* amorphous SiO2 with 4.1 OH per 100 Å² of surface, reaction O-[C4H12NSi]* + Mo(NtBu)2(NMe2)2 → O-Mo(NtBu)2(NMe2)* + [C4H12NSi]NMe2 (Mo(NtBu)2(NMe2)2 = bis(tert-butylimido)bis(dimethylamido)molybdenum) at a full inhibitor layer of bis(dimethylamino)dimethylsilane (bound by SiMe2(NMe2)2 + H* → SiC4H12N* + C2H7N; 2.1 per nm²), 1.45 nm² of surface per supercell: ωB97M-V//r²SCAN+rVV10 (remark: not checked against measurements; from a constrained structure, not a true saddle; one patch of a glass that a learned potential made; the slab has a lower form) transition-state energy relative to the separated reactants 0.87 eV, activation energy from the adsorbed state 1.77 eV
* clean Cu(111) surface, reaction Si2Cl6 → Si2Cl5* + Cl* at a full inhibitor layer of butanethiol (bound by BuSH → C4H9S* + ½ H2; 6.1 per nm²), less one molecule per cell,, 1.48 nm² of surface per supercell: optB88-vdW//r²SCAN+rVV10 (remark: not checked against measurements; the inhibitors move aside, over an unknown barrier) transition-state energy relative to the separated reactants 1.22 eV, activation energy from the adsorbed state 2.03 eV, shift of the transition-state energy by the inhibitor, inhibited less uninhibited surface, each at its best site 1.09 eV, ΔE_r for forming the adsorbed products from the non-interacting reactants 1.18 eV